r2SCAN predicts that Si_Al with added H near the a-Al2O3/a-InGaZnO4 interface (at a depth of 0.9 Å in amorphous Al2O3 from interface 1) (remark: one site in one model; the passivant doesn't stay bonded at the defect; not checked against measurements) has a ΔE of the passivation reaction with H2 molecules as reference, EF = midgap of a-InGaZnO4 (ΔE < 0 exothermic) of -1.60 eV.

HSE06 gives Zn on Ga's site with added H near the interface of Al2O3 on cation-terminated In0.5Ga0.5As(001) (d = 3.4 Å into In0.5Ga0.5As, measured from interface 1 (Al2O3 on the upper, cation-terminated (001) face of In0.5Ga0.5As)) (remark: one site in one model; not checked against measurements) a final-minus-initial energy of the passivation reaction, exchanging atoms with molecular H2, at EF = Ev + Eg/2 of In0.5Ga0.5As of 0.17 eV.

HISS predicts that missing O atom with H added, near the boundary of amorphous Al2O3 on amorphous SiO2 (at a depth of 2.1 Å in amorphous Al2O3 from interface 1) (remark: one site in one model; an unsure charge correction; a lower structure may be missing; not checked against measurements) has a ΔE of the passivation reaction with H2 molecules as reference, EF = midgap of a-Al2O3 (ΔE < 0 exothermic) of 0.31 eV.

HSE06 predicts that an O vacancy with added 2 H near the interface of SiO2 on Si(001) (model 3) (at a depth of 5.6 Å in amorphous SiO2 from interface 1) (remark: one site in one model; includes a wider rearrangement of the stack; not checked against measurements) has a passivation reaction energy ΔEr (products minus reactants, H2 molecules as the atom reservoir, EF at mid-gap of Si) of -1.30 eV.

r2SCAN predicts that substitutional N on the C site with added H near the SiO2/4H-SiC{0001} interface (3.9 Å deep in 4H-SiC, interface 1, Si-face (0001) 4H-SiC/SiO2) (remark: one site in one model; the passivant doesn't stay bonded at the defect; not checked against measurements) has a ΔE_pass (molecular H2 reference, EF at 4H-SiC midgap, negative if exothermic) of 1.53 eV.

HISS gives the complex of H with a Ge dangling bond (three Ge neighbors) in the vicinity of the Ge(001)/GeO2 interface (1.5 Å deep in Ge, measured from interface 2) (remark: one site in one model; a lower structure may be missing; not checked against measurements) a passivation reaction energy ΔEr (products minus reactants, H2 molecules as the atom reservoir, EF at mid-gap of Ge) of -0.73 eV.

r2SCAN gives an O vacancy with added H near the interface of amorphous HfO2 on amorphous SiO2 (5.5 Å into the amorphous SiO2 from interface 1) (remark: one site in one model; not checked against measurements) a ΔE of the passivation reaction with H2 molecules as reference, EF = midgap of a-HfO2 (ΔE < 0 exothermic) of 0.58 eV.

r2SCAN gives S on N's site with added H near the interface of Si3N4 on the polar faces of GaN (3.9 Å from the Si3N4/Ga-face GaN(0001) interface (interface 1), on the GaN side) (remark: one site in one model; not checked against measurements) a final-minus-initial energy of the passivation reaction, exchanging atoms with molecular H2, at EF = Ev + Eg/2 of GaN of 1.10 eV.

HISS predicts that the H-decorated V_O near the interface between HfO2 and GaN(0001) (amorphous HfO2 on GaN(0001) (Ga face), interface no. 1, 0.8 Å from the interface into the HfO2) (remark: one site in one model; includes a wider rearrangement of the stack; a lower structure may be missing; not checked against measurements) has a final-minus-initial energy of the passivation reaction, exchanging atoms with molecular H2, at EF = Ev + Eg/2 of GaN of -1.01 eV.

HSE06 gives the B_Si–H complex near the Si(001)/Si4O5N2 interface (1.1 Å deep in Si, measured from interface 1) (remark: one site in one model; not checked against measurements) a passivation reaction energy ΔEr (products minus reactants, H2 molecules as the atom reservoir, EF at mid-gap of Si) of -0.96 eV.

HISS gives P on Si's site with added H near the interface of HfO2/SiO2 on Si0.75Ge0.25(001) strained to Si (2.1 Å into the Si0.75Ge0.25 from interface 1, the upper (001) face of Si0.75Ge0.25 against SiO2) (remark: one site in one model; includes a wider rearrangement of the stack; not checked against measurements) a final-minus-initial energy of the passivation reaction, exchanging atoms with molecular H2, at EF = Ev + Eg/2 of Si0.75Ge0.25 of -0.79 eV.

HISS gives N on O's site with added H near the interface of amorphous Al2O3 on amorphous InGa3Zn2O8 (6.3 Å into the amorphous InGa3Zn2O8 from interface 1) (remark: one site in one model; includes a wider rearrangement of the stack; an unsure charge correction; the passivant doesn't stay bonded at the defect; not checked against measurements) a ΔE of the passivation reaction with H2 molecules as reference, EF = midgap of a-InGa3Zn2O8 (ΔE < 0 exothermic) of -2.24 eV.

HISS gives C_O with added H near the a-SiO2/a-InGaZnO4 interface (at a depth of 6.7 Å in amorphous InGaZnO4 from interface 2) (remark: one site in one model; includes a wider rearrangement of the stack; an unsure charge correction; its depth differs with its charge; the passivant doesn't stay bonded at the defect; a nearby site is lower; a lower state of another sort isn't counted; not checked against measurements) a ΔE of the passivation reaction with H2 molecules as reference, EF = midgap of a-InGaZnO4 (ΔE < 0 exothermic) of -1.72 eV.

HSE06+D3(BJ) predicts that an O DB (two Al backbonds) + H near the a-Al2O3/ML-WSe2 interface (at a depth of 1.3 Å in amorphous Al2O3 from interface 1) (remark: one site in one model; a lower structure may be missing; not checked against measurements) has an energy of the passivation reaction with H2 molecules as the atom reservoir, Fermi level at the mid-gap of monolayer WSe2, exothermic < 0 of -1.01 eV.

HSE06 predicts that an O vacancy with added H near the interface of SiO2 on GaN(1-100) (0.7 Å into the amorphous SiO2 from interface 1) (remark: one site in one model; not checked against measurements) has a final-minus-initial energy of the passivation reaction, exchanging atoms with molecular H2, at EF = Ev + Eg/2 of GaN of -0.84 eV.

r2SCAN gives C on Si's site with added H near the interface of pseudomorphic Si0.75Ge0.25 on Si(001) (distance from interface 1 into the Si0.75Ge0.25: 3.4 Å) (remark: one site in one model; not checked against measurements) a final-minus-initial energy of the passivation reaction, exchanging atoms with molecular H2, at EF = Ev + Eg/2 of Si0.75Ge0.25 of 0.52 eV.

HISS predicts that C on N's site with added H near the interface of Al2O3 on GaN(0001) (1.5 Å from the Al2O3/Ga-face GaN(0001) interface (interface 1), on the GaN side) (remark: one site in one model; its depth differs with its charge; not checked against measurements) has a final-minus-initial energy of the passivation reaction, exchanging atoms with molecular H2, at EF = Ev + Eg/2 of GaN of -0.72 eV.

r2SCAN predicts that an N vacancy with added H near the interface of Si2N2O on Si(001) (0.2 Å into the Si from interface 1) (remark: one site in one model; the defect moves or rebonds away from this site; includes a wider rearrangement of the stack; not checked against measurements) has a passivation reaction energy ΔEr (products minus reactants, H2 molecules as the atom reservoir, EF at mid-gap of Si) of -0.86 eV.

HISS predicts that an O dangling bond (backed by one Hf) with added H near the interface of amorphous HfO2 on monolayer WS2 (at a depth of 2.0 Å in amorphous HfO2 from interface 1) (remark: one site in one model; a lower structure may be missing; not checked against measurements) has an energy of the passivation reaction with H2 molecules as the atom reservoir, Fermi level at the mid-gap of monolayer WS2, exothermic < 0 of -2.53 eV.

HSE06 gives an H-decorated As vacancy near the Al2O3 interface on the Ga-terminated GaAs(001) surface (d = 1.7 Å into GaAs, measured from interface 1 (Al2O3 on the upper, cation-terminated (001) face of GaAs)) (remark: one site in one model; includes a wider rearrangement of the stack; the passivant doesn't stay bonded at the defect; its depth differs with its charge; not checked against measurements) a final-minus-initial energy of the passivation reaction, exchanging atoms with molecular H2, at EF = Ev + Eg/2 of GaAs of -0.54 eV.